Calculated properties

compound, symmetry, system, functional, ionization potential [eV]
(11-20)-oriented hexagonal CaCdGeP2 surface, P63mc, 7.9 Å film, DFT (PBEsol), 4.62
(001)-oriented monoclinic sodium antimonite surface, C2/c, 8.7 Å film, DFT (r2SCAN), 4.78